Simulation summary

crystal, space group, case, theory, specific surface energy [J m-2]
monoclinic FeNbO4(010) surface, "C2/m, #12", terminated by a half-occupied layer of FeNbO4 over FeNbO4, r2SCAN+U, 0.93
cubic Mn2VGa(110) surface, "Fm-3m, #225", terminated by Mn2VGa over Mn2VGa, r2SCAN, 1.70